In2TeSe (space group Pmn21) / MACE-MPA-0+D3(BJ) (machine-learned potential) / bulk modulus: 24 GPa
tetragonal InAgS$_2$, (110) facet, 6.3 Å slab / LDA / calculated band gap: 1.5 eV [measured: bulk InAgS2 (chalcopyrite, I-42d): band gap 1.91 eV (300 K, direct, unpolarised light, photoconductivity)]
aluminum oxide Al$_2$O$_3$ (space group R3m, no. 160), (11$\bar{2}$0) facet, 6.1 Å slab / GGA-PBE / surface energy: 1.0 J/m² [measured: Al2O3 (phase not stated): mean surface energy 0.905 J/m² (polycrystal)]
yttrium scandium nitride YScN$_2$ (space group P4/nmm, no. 129), (100) facet, 10.1 Å slab / HSE / electron affinity: 2.0 eV